First-principles data

1. RuAl (space group Pm-3m), slip by [001] on (110), under 2% tensile biaxial strain in the plane: RPBE on r²SCAN geometries (remark: not checked against measurements) γ_usf with in-plane atomic positions held fixed and relaxation along the plane normal 1094 mJ/m²
2. cubic ZnTe (space group F-43m, #216), 1/6[11-2](111) slip, in the glide set: LDA on r²SCAN geometries (remark: not checked against measurements) γ_usf with in-plane atomic positions held fixed and relaxation along the plane normal 720 mJ/m², γ-surface energy at the full slip vector, atoms relaxed only perpendicular to the slip plane 26.6 mJ/m²
3. CdTe (space group F-43m), slip by 1/2[1-10] on (111), in the shuffle set, under 3% compressive strain along the plane's normal, counting the work against that constant stress: LDA on r²SCAN geometries (remark: not checked against measurements) unstable stacking energy, atoms relaxed laterally as well as along the fault normal 342 mJ/m²
4. InAs (space group F-43m), slip by 1/6[11-2] on (111), in the glide set, under 2% compressive biaxial strain in the plane: PBEsol on r²SCAN geometries (remark: not checked against measurements) γ_usf with in-plane atomic positions held fixed and relaxation along the plane normal 1098 mJ/m², γ-surface energy at the full slip vector, atoms relaxed only perpendicular to the slip plane 30.4 mJ/m²